Simulation summary

When NiCu2Sn4 (R-3m) is calculated with MACE-MPA-0 (machine-learned potential), the softest optical mode frequency at q = 0 (negative if unstable) is 58.84 cm⁻¹.
When SrAu3Ga2 (P6/mmm) is calculated with PET-OMat-S (machine-learned potential), the softest optical mode frequency at q = 0 (negative if unstable) is 11.60 cm⁻¹.
We ran r2SCAN on SrY3Mg4 (P4/mmm) and found that its softest optical mode frequency at q = 0 (negative if unstable) is 50.16 cm⁻¹.
When KTlO (C2/m) (-2.4% uniaxial strain along [010]) is calculated with PBEsol, the softest optical mode frequency at q = 0 (negative if unstable) is 51.08 cm⁻¹, the orientationally averaged electronic relative permittivity εr,∞ is 5.224 and the long-wavelength index of refraction (isotropic average) is 2.286.
We ran PET-OMat-S+D3(BJ) (machine-learned potential) on Ti2Fe2Rh2GaAl (P-4m2) and found that its softest optical mode frequency at q = 0 (negative if unstable) is 155.1 cm⁻¹.
We ran PBEsol on Ir4CuAl3 (Pmmm) and found that its softest optical mode frequency at q = 0 (negative if unstable) is 61.35 cm⁻¹.
We ran HSE06 on Ca2YO3 (P-3m1) and found that its softest optical mode frequency at q = 0 (negative if unstable) is 145.8 cm⁻¹.
We ran PBEsol on CsInBiH (P3m1) and found that its softest optical mode frequency at q = 0 (negative if unstable) is 53.37 cm⁻¹, its absorption edge at α = 10 μm⁻¹ is 1.495 eV, its R(589 nm) is 37.74 %, its refractive index n (λ = 589 nm) is 3.775, its k (589 nm) is 1.204 and its refractive index n (λ = 193 nm) is 0.607.